A dilute Mn solute in half-Heusler CaAuBi was studied in r2SCAN+rVV10 (remark: it replaces Ca; with a chemical potential of -2.34 eV for the replaced atom), where its enthalpy of solution from the pure element equals 0.06 eV.
Within r2SCAN with HSE06 band edges, V_{Zn} in Zn3P2S8 (P-4n2) (2a position with (x, y, z) = (0, 0, 0)) (remark: further charges may be stable) is found to have a spectral width of the emission at T = 300 K (e⁻ capture, initial q = -1) of 0.45 eV.
Fe on Sm's site in NaSmSe2 (R-3m) was studied in DD-RSH-CAM (remark: 4f levels left out), where its (+/0) level relative to the valence band maximum equals 0.01 eV, its (+/0) level's depth below the conduction band minimum equals 2.99 eV, its (0/-) level relative to the valence band maximum equals 1.13 eV and its (0/-) level's depth below the conduction band minimum equals 1.88 eV.
Within r2SCAN+U, neutral V_{O} in CaNi7O12 (Im-3) (O-rich conditions) is found to have an E_f of 1.31 eV.
Within DFT-r2SCAN, the (010) surface of MgSn2F6 (P21/c) (ending in F over F and SnF, from the bulk band edges) is found to have a conduction band minimum below the vacuum level of 2.59 eV.
A (111)-oriented surface of Y2Ru4IrB4 (Fmmm) (outermost layer half a plane of Ru, subsurface Y) was studied in DFT-r2SCAN, where its surface energy γ equals 2.29 J m-2.
Within DFT-r2SCAN, U2Fe3IrP4 (P-4m2) is found to have an E_form of -0.75 eV atom⁻¹.
V_{O} in SrGaTaO5 (C2/c) (8f site, fractional coordinates 0.2, 0.44, 0.91) was studied in r2SCAN with HSE06 band edges (remark: further charges may be stable), where its (2+/0) level relative to the valence band maximum equals 3.30 eV and its (2+/0) level's depth below the conduction band minimum equals 1.92 eV.
A self-trapped hole in CuAu-ordered InGaP2 was studied in DFT-r2SCAN (remark: no self-trapped carrier was found), where its self-trapping energy equals 0.00 eV.
Within r2SCAN with HSE06 band edges, Y_{La} in La3YO6 (R-3) is found to have a spectral width of the emission at T = 300 K (e⁻ capture, initial q = +1) of 0.66 eV.
N_{Se} in Bi2Se2S (Pnma) (Wyckoff position 4c at (0.22, 0.25, 0.3), growth conditions giving the defect its lowest formation energy) was studied in r2SCAN+rVV10 with HSE06 band edges, where its formation energy at the VBM for charge state +1 equals 3.23 eV and its formation energy at the VBM for charge state -1 equals 3.68 eV.
The (010) surface of La8Nb7O22 (Ccc2) (ending in NbO2 over La2O2) was studied in DFT-r2SCAN, where its outward displacement of the outermost Nb atoms relative to the slab centre equals -0.02 angstrom and its outward displacement of the outermost O atoms relative to the slab centre equals 0.10 angstrom.
Within r2SCAN+rVV10 with HSE06 band edges, Zr_{Sc} in Sc2TeSe2 (Immm) (defect formation energy minimized over growth conditions) is found to have a formation energy at the VBM for charge state +1 of -0.62 eV, a formation energy at the VBM for charge state 0 of 0.47 eV and a formation energy at the VBM for charge state -1 of 2.28 eV.
Within r2SCAN with HSE06 band edges, Sr_{Ag} in CaAgScS3 (P21/m) is found to have a (+/0) level relative to the valence band maximum of 1.54 eV and a (+/0) level's depth below the conduction band minimum of 0.02 eV.
Within r2SCAN with HSE06 band edges, interstitial Pd in 3C-SiC (F-43m) (remark: further charges may be stable) is found to have a ZPL for capture of a valence-band hole (initial charge state 0) of 1.13 eV, a relaxation energy for hole capture in charge state 0 of 0.69 eV, a mean phonon energy Eph for capture of a hole by the 0 charge state of 35 meV, a Huang–Rhys factor (lower bound) for hole capture in the 0 charge state of 19.8 and a classical barrier for nonradiative hole capture in charge state 0 of 0.07 eV.
Mg_{Na} in pectolite (NaCa2Si3O8(OH)) was studied in r2SCAN with HSE06 band edges (remark: further charges may be stable), where its (+/-) level relative to the valence band maximum equals 6.11 eV and its (+/-) level's depth below the conduction band minimum equals 0.65 eV.